[r²SCAN+rVV10] ScMnCsSe3 in Cmcm, orthorhombic: magnetic moment = 0.00 μB per atom
[DFT (r2SCAN)] Sn2MnY6 in P-62m, hexagonal: dNN(Y–Mn) = 2.98 Å, dNN(Y–Sn) = 3.18 Å
[r²SCAN+U] MnMgLi4O6 in C2, monoclinic: heat of formation = -2.01 eV/atom
[DFT (r2SCAN)] Mo2TlCs3O8 in P-3m1, trigonal: heat of formation = -2.13 eV/atom
[r²SCAN+rVV10] Bi2CdCaCs2 in P-4m2, tetragonal: cell volume per atom = 40.3 Å3/atom
[DFT (r2SCAN)] LuB2C in Pbam, orthorhombic (remark: metallic, and in good metals electrons carry most of the heat): Pugh's ductility index (B/G) = 1.21, compressional wave velocity = 6.90 km/s, shear wave velocity = 4.32 km/s, mean acoustic wave velocity = 4.76 km/s, Debye temperature = 656 K, minimum lattice thermal conductivity = 1.9 W/m-K
[r²SCAN + spin-orbit coupling] YAuSnS3 in Pnma: valence-band spin splitting Δv = 0.00 meV, valence-band spin-splitting strength αv = 0.00 eV Å, conduction band spin-splitting energy = 0.00 meV, spin-splitting parameter α of the conduction band = 0.00 eV Å
[r²SCAN+rVV10] V2CrTe6 in C2/m, monoclinic: V 3d projected DOS at the Fermi level (states/eV per V atom) = 0.70, Cr 3d projected DOS at the Fermi level (states/eV per Cr atom) = 0.22, Te 5s projected DOS at the Fermi level (states/eV per Te atom) = 0.007, Te 5p projected DOS at the Fermi level (states/eV per Te atom) = 0.32
[r²SCAN+rVV10] Sr2O3H2 in P-3m1, trigonal: heat of formation = -2.26 eV/atom
[DFT (r2SCAN)] PaCaLiF8 in I-4, tetragonal: number of 6d electrons per protactinium atom in filled states = 1.3, centre of gravity of the occupied Pa 6d states with respect to the top of the valence band = -2.73 eV, number of 5f electrons per protactinium atom in filled states = 1.3, centre of gravity of the occupied Pa 5f states with respect to the top of the valence band = -1.67 eV, number of 2p electrons per fluorine atom in filled states = 5.5, centre of gravity of the occupied F 2p states with respect to the top of the valence band = -1.42 eV
[r²SCAN+rVV10] C16H21BrO in P21: absolute value of eQV_zz/h at the bromine nucleus = 534 MHz, highest ν_NQR(Br) = 268 MHz
[DFT (r2SCAN)] Ga3Ru2Ca in Cmcm, orthorhombic: heat of formation = -0.43 eV/atom